First-principles data

Compound & Space group & Method & Optical anisotropy Δn & Refractive index \\
\hline
BeSiP$_{2}$ & Pna2$_{1}$, No. 33 & r2SCAN, of the electrons alone, at long wavelengths & 0.078 & 2.951 \\
ordered W$_{0.75}$Mo$_{0.25}$Se$_{2}$ & P$\bar{6}$m2, No. 187 & r2SCAN, of the electrons alone, at long wavelengths & 1.310 & 3.465 \\